Simulation summary

YCu2Si [Cmcm] by r2SCAN → elastic constant (C44) 15.1 GPa, elastic constant (C55) 85.3 GPa, elastic constant (C66) 44.4 GPa
Tl2MoBr6 [I4/m] by r2SCAN+U+rVV10 → elastic constant (C11) 42.6 GPa, elastic constant (C12) 8.6 GPa, elastic constant (C13) 15.9 GPa, elastic constant (C33) 32.7 GPa, elastic constant (C44) 5.8 GPa, elastic constant (C66) 3.7 GPa
Zn2(PO4)F [C2/c] by r2SCAN → elastic constant (C46) -0.5 GPa
HfPdZn11 [C2/m] by r2SCAN → elastic constant (C44) 80.2 GPa, elastic constant (C55) 62.3 GPa, elastic constant (C66) 56.7 GPa, elastic constant (C15) 1.5 GPa, elastic constant (C25) 0.7 GPa, elastic constant (C35) 4.1 GPa